SrMnNiGe2 (C2, no. 5) by HSE06 hybrid DFT => D(E) averaged from about 0.4 eV below to about 0.4 eV above EF 0.364 states/eV per atom, spin polarization near the Fermi level 10.26 %, maximum atom-resolved spin moment 3.846 μB
monoclinic HfO2, +1.5% [010]/[001] shear strain by HSE06 hybrid DFT => calculated VBM–CBM gap 5.70 eV [experiment: unstrained HfO2 (monoclinic, P21/c): band gap 5.8 eV]
C18H12Br4 (P-1), at 4 GPa by r2SCAN+D3(BJ) (remark: without LO-TO splitting) => maximum zone-center phonon frequency (no LO-TO splitting) 3244 1/cm
HfZrTaS6 (P3m1, no. 156) by r2SCAN+D3(BJ) => atomic volume 21.3 Å³ per atom
Ta2Ni2AlIn (P-4m2, no. 115) by MS1 => formation energy per atom -0.20 eV/atom
Pd3S (Cmcm), -2% biaxial strain in the (010) plane by r2SCAN-L => D(E) averaged from about 0.2 eV below to about 0.2 eV above EF 0.360 states/eV per atom
La2AgHg (Fm-3m) by SG4 => Poisson's ratio from the Hill-averaged bulk and shear moduli 0.387, aggregate compressional wave velocity VP 2.922 km s⁻¹, aggregate shear-wave velocity VS 1.254 km s⁻¹, ΘD (elastic) 139.9 K
Cd6S5Se (C222, no. 21) by HSE06 hybrid DFT => calculated minimum vertical band gap 1.975 eV
CoRuP2 (P21/m, no. 11) by r2SCAN meta-GGA => D(E) averaged from about 0.2 eV below to about 0.2 eV above EF 0.300 states/eV per atom
Pd2GeSi (Pmma, no. 51) by DFT (PBEsol) => formation energy per atom -0.50 eV/atom
K2FeF5 (P4/mmm) by LDA+U => total magnetic moment per atom 0.00 μB per atom
Rb2AlF6 (P-3m1, no. 164), under 15 GPa pressure by DFT (PBEsol) => atomic volume 11.9 Å³ per atom
L10 NiMn (P4/mmm, no. 123), using the RuMn cell parameters by PBEsol+DMFT => largest persistent d-electron local moment in the paramagnet 3.441 μB, largest instantaneous d-shell magnetic moment 3.619 μB
TaSi3C4 (Amm2) by GFN1-xTB (tight binding) => D(E) averaged from about 0.2 eV below to about 0.2 eV above EF 0.524 states/eV per atom
PbZn5Te6 (P3m1, no. 156) by r2SCAN meta-GGA => calculated minimum vertical band gap 1.407 eV
Ni8Mg (I4/mmm, no. 139) by EAM (force field) => wavenumber of the lowest-lying optical phonon at the Brillouin zone centre (negative if imaginary) 96.55 1/cm
NaCd2AlTe4 (I-42m, no. 121) by MACE-MPA-0+D3(BJ) (machine-learned potential) (remark: doubtful: it relaxed to a cell whose proportions differ from the given one's by over 8%) => K0 22 GPa
PbSnSe2 (Amm2, no. 38), +2% uniaxial deformation along [010], cell otherwise fixed by r2SCAN+rVV10 => average nearest-neighbour interatomic distance 2.755 angstrom, distance from lead to the closest atom in its first coordination shell 2.848 angstrom, maximum first-shell Pb–neighbour separation r_max 3.081 angstrom
ZnS (P63mc, no. 186) by r2SCAN meta-GGA => electron effective mass 0.19 m0 [experiment: ZnS (hexagonal (C6v)): electron mass 0.28 m_e (single crystal)]
WFeRu6 (P4/mmm, no. 123) by r2SCAN meta-GGA (remark: not the ground state) => formation energy per atom 0.11 eV/atom
Ca2CrP3 (P-1, no. 2), ε_biax = -3% in the (001) plane by r2SCAN meta-GGA => cell length a 5.881 angstrom, unit cell dimension b 6.020 angstrom, c-axis length 7.568 angstrom, mass density 3.174 g/cc, average nearest-neighbour interatomic distance 2.410 angstrom, distance from chromium to the closest atom in its first coordination shell 2.180 angstrom
FeCu2 (P21/m, no. 11), +3% [100]/[010] shear strain by DFT (PBEsol) (remark: not the ground state) => average nearest-neighbour interatomic distance 2.485 angstrom, distance from copper to the closest atom in its first coordination shell 2.495 angstrom, maximum first-shell Cu–neighbour separation r_max 2.596 angstrom
Mg4ZnCdO6 (C2, no. 5), uniaxial [010] strain of +1% by DFT (PBEsol) => electron effective mass 0.27 m0
C3H12BN (R3m, no. 160), under 3 GPa pressure by PBEsol+D3(BJ)+SOC => atomic volume 6.3 Å³ per atom